We ran PBEsol on a film with its surfaces parallel to the (001) planes of Y5AuTe4 (about 9 Å thick, orientation given in the ordered crystal's axes, with scandium in place of the outermost yttrium) and found that its mean distance to the nearest neighbour is 2.836 Å, its height between the outermost atoms is 6.272 Å and its distance from a replaced site to the nearest atom of the rest of the film is 2.610 Å. We ran r²SCAN on LaRhPdIn2 (100) (P4/nmm, #129) (t_film = 4.5 Å) and found that its mean distance to the nearest neighbour is 2.649 Å, its distance between the film's outermost nuclei is 3.192 Å and its shortest distance between two atoms is 2.646 Å.